With LAK on r²SCAN geometries, we obtain for an H atom (of a hydroxyl; nearest O at 0.974 and 2.08 Å; its O has Ga at 1.91 Å (which has 4 O), In at 2.21 Å (6 O)) at interstitial H (charge -1; as a hydroxyl; nearest metals Ga at 2.5 Å, Ga at 2.7 Å, In at 2.7 Å, Zn at 2.7 Å and Ga at 2.8 Å) in amorphous InGaZnO4 (a-InGaZnO4) (remark: such values missed their lab check, which had only other elements; a learned potential made the glass; it may ionize in a larger cell; metals trap two of the electrons, and in HSE06 such forms are almost never as stable as charge +1; includes a lasting rearrangement of the glass) a ²H quadrupole coupling C_Q (eQV_zz/h) of 0.265 MHz and an electric field gradient asymmetry parameter of 0.08.